Simulation summary

[HSEsol] Ti3Ru2 (P4/mmm), (101) surface, 9.0 Å film: calculated band gap = 0.00 eV
[PBEsol] (100) Ni5Ge surface (#12), film thickness 7.4 Å: density of states within about 0.2 eV of the Fermi level = 1.391 states/eV per atom, spin polarisation near the Fermi level = -47.86 %, largest spin moment on one atom = 0.387 μB
[HLE17] Rb4Na2BiAs (#12): calculated band gap = 0.61 eV
[EAM (force field)] (101) FeAu4 surface (#139), film thickness 8.4 Å: surface energy = 1.33 J/m2